hexagonal Zr<sub>3</sub>GeC<sub>2</sub> (space group P6<sub>3</sub>/mmc, No. 194) was studied in r²SCAN, where its elastic constant (C11) equals 327 GPa, its elastic constant (C12) equals 94.0 GPa, its elastic constant (C13) equals 100 GPa, its elastic constant (C33) equals 301 GPa and its elastic constant (C44) equals 122 GPa.

Within r2SCAN+rVV10, monoclinic Ga<sub>2</sub>HfBr<sub>4</sub>Cl<sub>2</sub> (space group C2/m, No. 12) is found to have an electrons per atom (filled shells, Ga 4s) of 2.0, a band centre from the valence band top (filled shells, Ga 4s) of -2.65 eV, an electrons per atom (filled shells, Ga 4p) of 0.8, an electrons per atom (filled shells, Hf 5d) of 2.5, an electrons per atom (filled shells, Br 4p) of 5.3 and a band centre from the valence band top (filled shells, Br 4p) of -1.99 eV.

Within r²SCAN, cubic EuAcPd<sub>4</sub> (space group F-43m, No. 216) is found to have a formation energy of -0.78 eV/atom.

Within r2SCAN+rVV10, monoclinic MnTaS<sub>4</sub> (space group C2/m, No. 12) is found to have a quadrupole coupling size (Ta) of 1117 MHz and a highest NQR line (Ta) of 222 MHz.

Within r²SCAN, Mg2AgSn (space group P4/mmm) is found to have a field gradient Vzz (Sn) of -4.49 ×10²¹ V/m² and a field gradient's asymmetry (Sn) of 0.00.

tetragonal TiRuPdAl (space group P4mm, No. 99) was studied in r²SCAN, where its states at the Fermi level per eV per atom of its element (Ti 3d) equals 0.80, its states at the Fermi level per eV per atom of its element (Ru 4d) equals 0.47, its states at the Fermi level per eV per atom of its element (Pd 4d) equals 0.22 and its states at the Fermi level per eV per atom of its element (Al 3p) equals 0.21.

trigonal SnGeSe<sub>3</sub> (space group P-31m, No. 162) was studied in r2SCAN+rVV10, where its nearest neighbours (Ge–Se) equals 2.36 Å and its nearest neighbours (Sn–Se) equals 2.89 Å.

Within r2SCAN+rVV10, BaAgSeBr (space group R-3m) is found to have a volume of 31.2 Å³/atom.

KZnSb (space group P63/mmc) was studied in r2SCAN+rVV10, where its bulk modulus equals 30 GPa.

Within r²SCAN, PdAu5Zn6 (space group Immm) is found to have a states at Fermi level with spin-orbit coupling of 0.25 per eV per atom.

orthorhombic La<sub>2</sub>Ir (space group Pnma, No. 62) was studied in r²SCAN, where its wavelength (dip in reflectance) equals 500 nm and its reflectance (dip in reflectance) equals 29 %.

hexagonal KSc<sub>2</sub>InS<sub>4</sub> (space group P-6m2, No. 187) was studied in r²SCAN, where its mean Bader basin volume (K) equals 20.4 Å³, its mean Bader basin volume (Sc) equals 10.2 Å³, its mean Bader basin volume (In) equals 26.2 Å³ and its mean Bader basin volume (S) equals 28.8 Å³.

monoclinic MnNiAs<sub>6</sub> (space group C2/m, No. 12) was studied in r²SCAN, where its mean Bader basin volume (Mn) equals 11.3 Å³, its mean Bader basin volume (Ni) equals 12.1 Å³ and its mean Bader basin volume (As) equals 20.9 Å³.

monoclinic uranyl divanadate (U<sub>2</sub>V<sub>2</sub>O<sub>11</sub>) (space group P2<sub>1</sub>/c, No. 14) was studied in r²SCAN, where its bulk over shear modulus equals 1.92, its longitudinal sound speed equals 3.66 km/s, its transverse sound speed equals 2.03 km/s, its mean sound speed equals 2.26 km/s, its Debye temperature equals 266 K and its minimum lattice thermal conductivity equals 0.67 W/(m K).

CaN2Cl2 (space group C2/m) was studied in r2SCAN+rVV10, where its nearest neighbours (N–N) equals 1.09 Å and its nearest neighbours (Ca–Cl) equals 2.74 Å.

tetragonal MnAgZn<sub>4</sub> (space group P4/mmm, No. 123) was studied in r²SCAN, where its largest spin moment within a sphere equals 3.84 μB.

Within r2SCAN+U, orthorhombic CsNiAcF<sub>6</sub> (space group Imma, No. 74) is found to have a formation energy of -3.41 eV/atom.

tetragonal MnFe<sub>3</sub>Pt<sub>12</sub> (space group P4/mmm, No. 123) was studied in r²SCAN, where its states at the Fermi level equals 0.78 per eV per atom.

orthorhombic Y<sub>3</sub>Cu<sub>9</sub>Zn<sub>2</sub> (space group Immm, No. 71) was studied in r²SCAN, where its resistivity times mean free path along worst axis equals 17.7 ×10⁻¹⁶ Ω m².

Ba5Pd2Zn5 (space group C2/m) was studied in r²SCAN, where its states at the Fermi level equals 0.69 per eV per atom.

Within r²SCAN, Mo4GaSnC2 (space group P-6m2) is found to have a states at Fermi level with spin-orbit coupling of 0.59 per eV per atom.

monoclinic Er<sub>2</sub>Mo<sub>3</sub>O<sub>10</sub>(SeO<sub>3</sub>)<sub>2</sub>·H<sub>2</sub>O (space group P2<sub>1</sub>/m, No. 11) was studied in r²SCAN, where its mean Bader charge (Er) equals 2.33 e, its mean Bader charge (Mo) equals 2.83 e, its mean Bader charge (H) equals 0.63 e, its mean Bader charge (Se) equals 2.13 e and its mean Bader charge (O) equals -1.10 e.

Within r²SCAN, tetragonal Pd<sub>8</sub>In<sub>2</sub>P (space group P4/mmm, No. 123) is found to have a unscreened plasma energy of free electrons of 3.74 eV, a least unscreened plasma energy over polarisations of 2.82 eV, a plasmonic quality −ε1/ε2 at 633 nm of 0.43, a sunlight absorbed by an opaque piece of 36 %, a daylight through a 10 nm film of 21 % and a width of hyperbolic range of 0.00 eV.

triclinic CdAl<sub>2</sub>Te<sub>3</sub>Se (space group P1, No. 1) was studied in r2SCAN+rVV10, where its formation energy equals -0.64 eV/atom.